We ran HSE on the Sc_Hf-In_Hf complex in monoclinic HfO₂ [#14] (defect charge -1, electron spin 1/2, point symmetry ~C1) (remark: a lower, rearranged state exists) and found that its integrated spin density summed over all Hf sites is -0.01 electrons, its integrated spin density summed over all In sites is 0.00 electrons, its integrated spin density summed over all O sites is 1.03 electrons and its integrated spin density summed over all Sc sites is -0.01 electrons.